Computed values

Compound	System	Theory	Remark	Result
bare Ru(10-10)	reaction [C6H5N]H* + Ru(EtCp)2 → [C6H5N]Ru(EtCp)* + EtCpH (Ru(EtCp)2 = bis(ethylcyclopentadienyl)ruthenium) at a full inhibitor layer of aniline (bound by aniline → C6H6N* + ½ H2; 3.3 per nm²), 0.92 nm² cell, gas at 10 Pa	transition-state theory on rev-vdW-DF2//r²SCAN+rVV10	not checked against measurements; a spectator ligand has slipped on or left its metal; an unconfirmed saddle; crowded by its periodic images; its electronic state is in doubt; r2SCAN+rVV10's magnetism here may be an artefact; the separated products may be too high; with estimated vibrations	log10 of net reaction events per site per second at 150 °C, disregarding competing reactions -26.9; log10 of net reaction events per site per second at 250 °C, disregarding competing reactions -22.0; log10 of net reaction events per site per second at 350 °C, disregarding competing reactions -18.5
bare W(110)	reaction [C5H7O2]* + WF6 → F* + [C5H7O2]WF5* at a full inhibitor layer of acetylacetone (enol) (bound by Hacac → C5H7O2* + ½ H2; 2.7 per nm²), 1.48 nm² cell, gas at 10 Pa	transition-state theory on r²SCAN+rVV10	not checked against measurements; the adsorbed precursor is ionized, so this holds only at about one per cell; the product can fall back, so it assumes a further step that takes 1 s; with estimated vibrations	log10 of net reaction events per site per second at 250 °C, disregarding competing reactions -11.9; log10 of net reaction events per site per second at 400 °C, disregarding competing reactions -12.1; log10 of net reaction events per site per second at 550 °C, disregarding competing reactions -12.2
amorphous HfO2 with 6.7 OH per nm²	reaction [C8H17O3P]* + HfCl4 → Cl* + [C8H17O3P]HfCl3* at a full inhibitor layer of octylphosphonic acid (bound by OctPO3H2 + OH* → PC8H17O3* + H* + H2O; 5.0 per nm²), 1.19 nm² cell, gas at 10 Pa	transition-state theory on HSE06-D3(BJ)//r²SCAN+rVV10	not checked against measurements; one patch of a glass that a learned potential made; the product can fall back, so it assumes a further step that takes 1 s; the reference layer relaxed to a lower form; the top may be a constrained point on the way into the layer; with estimated vibrations	log10 of net reaction events per site per second at 150 °C, disregarding competing reactions -19.9; log10 of net reaction events per site per second at 250 °C, disregarding competing reactions -18.8; log10 of net reaction events per site per second at 350 °C, disregarding competing reactions -18.1
amorphous Al2O3 with 7.2 OH per nm²	reaction O-[C3H9Si]* + ZnEt2 → O-ZnEt* + [C3H9Si]Et (ZnEt2 = diethylzinc) at a full inhibitor layer of (dimethylamino)trimethylsilane (bound by SiMe3(NMe2) + H* → SiC3H9* + C2H7N; 2.7 per nm²), 1.11 nm² cell, gas at 10 Pa	transition-state theory on ωB97M-V//r²SCAN+rVV10	not checked against measurements; one patch of a glass that a learned potential made; the slab has a lower form; with estimated vibrations	log10 of net reaction events per site per second at 150 °C, disregarding competing reactions -14.6; log10 of net reaction events per site per second at 250 °C, disregarding competing reactions -12.0; log10 of net reaction events per site per second at 350 °C, disregarding competing reactions -10.2
α-cristobalite SiO2(101) with 4.9 Cl per nm²	reaction MoOCl4 → MoOCl3* + Cl* (opening one of the surface's Si-O bonds), 1.63 nm² cell, gas at 10 Pa	transition-state theory on HSE06-D3(BJ)//r²SCAN+rVV10	r2SCAN+rVV10 missed its lab check on sticking probabilities; a lower path may exist; the product can fall back, so it assumes a further step that takes 1 s; with estimated vibrations	log10 of net reaction events per site per second at 150 °C, disregarding competing reactions -37.4; log10 of net reaction events per site per second at 250 °C, disregarding competing reactions -30.6; log10 of net reaction events per site per second at 350 °C, disregarding competing reactions -25.9; log10 of net reaction events per site per second at 450 °C, disregarding competing reactions -23.4
amorphous Si3N4 with 4.3 NH2 and 4.3 NH per nm²	reaction N-H* + Y(MeCp)3 → N-Y(MeCp)2* + MeCpH (Y(MeCp)3 = tris(methylcyclopentadienyl)yttrium), 1.16 nm² cell, gas at 10 Pa	transition-state theory on optB88-vdW//r²SCAN+rVV10	r2SCAN+rVV10 missed its lab check on sticking probabilities; its edge-sharing tetrahedra may be unusually reactive; one patch of a glass that a learned potential made; the reference surface relaxed to a lower form; the slab has a lower form	log10 of net reaction events per site per second at 150 °C, disregarding competing reactions 0.7; log10 of net reaction events per site per second at 250 °C, disregarding competing reactions 2.9; log10 of net reaction events per site per second at 350 °C, disregarding competing reactions 2.4; log10 of net reaction events per site per second at 450 °C, disregarding competing reactions 1.8
bare Cu(111)	reaction Ta(NtBu)(NMe2)3 → C10H26N4Ta* + H* (by C-H scission; Ta(NtBu)(NMe2)3 = (tert-butylimido)tris(dimethylamido)tantalum), 1.48 nm² cell, gas at 10 Pa	transition-state theory on optB88-vdW//r²SCAN+rVV10	r2SCAN+rVV10 missed its lab check on sticking probabilities; assumes that the H is carried off	log10 of net reaction events per site per second at 150 °C, disregarding competing reactions 3.3; log10 of net reaction events per site per second at 250 °C, disregarding competing reactions 1.9; log10 of net reaction events per site per second at 350 °C, disregarding competing reactions 0.8; log10 of net reaction events per site per second at 450 °C, disregarding competing reactions 0.1
O-terminated TiN(111) with 1 ML O on the sites of the next N layer and H on 1/3 of the O atoms	reaction Ru(tmm)(CO)3 → Ru(tmm)(CO)2* + CO (Ru(tmm)(CO)3 = tricarbonyl(trimethylenemethane)ruthenium) at a full inhibitor layer of 3-hexyne (bound by hexyne + H* → C6H11*; 3.1 per nm²), lateral cell area 1.62 nm², under 10 Pa of gas	transition-state theory on optB88-vdW//r²SCAN+rVV10	not checked against measurements; from a constrained structure, not a true saddle; the final products' energy is unknown; with estimated vibrations	log10 of net reaction events per site per second at 150 °C, disregarding competing reactions -63.6; log10 of net reaction events per site per second at 250 °C, disregarding competing reactions -51.5; log10 of net reaction events per site per second at 350 °C, disregarding competing reactions -43.3
hydroxylated hexagonal La2O3(0001), with 10.0 OH per nm²	reaction [C4H9S]* + MoCl5 → Cl* + [C4H9S]MoCl4 at a full inhibitor layer of butanethiol (bound by BuSH + OH* → C4H9S* + H2O; 5.8 per nm²), 1.20 nm² cell, gas at 10 Pa	transition-state theory on optB88-vdW//r²SCAN+rVV10	not checked against measurements; a higher saddle may lie on the way; an unconfirmed saddle; other bonds change too; the slab has a lower form; the surface has many forms, and lower ones may exist; with estimated vibrations	log10 of net reaction events per site per second at 250 °C, disregarding competing reactions -28.1; log10 of net reaction events per site per second at 400 °C, disregarding competing reactions -22.1; log10 of net reaction events per site per second at 550 °C, disregarding competing reactions -18.3
wurtzite CoO(0001) with 5.7 bridging OH per nm² (a model of cobalt's native oxide), carrying the product of Mo(CO)6 → Mo(CO)5* + CO	reaction Mo(CO)5* + H2 → Mo(CO)5(H2) (which leaves the surface), lateral cell area 1.40 nm², under 10 Pa of gas	transition-state theory on r²SCAN+rVV10	not checked against measurements	log10 of net reaction events per site per second at 150 °C, disregarding competing reactions -5.5; log10 of net reaction events per site per second at 250 °C, disregarding competing reactions -3.8; log10 of net reaction events per site per second at 350 °C, disregarding competing reactions -2.6; log10 of net reaction events per site per second at 450 °C, disregarding competing reactions -1.7